Calculated properties

w-aluminum nitride, H interstitial next to a B atom occupying an Al lattice site, charge 0, spin 1/2, about Cs symmetry, nucleus: Al with 4 N at 1.87 to 1.93 Å, 3.1 Å from the atom with the most spin, mean of 2 alike by r²SCAN on HSE06 geometries (remark: this charge is never the stable one; the isotropic part lacks core polarization) → ²⁷Al Fermi contact coupling A_iso 14.6 MHz, ²⁷Al dipolar hyperfine coupling b (A_∥ = a_iso + 2b) 1.15 MHz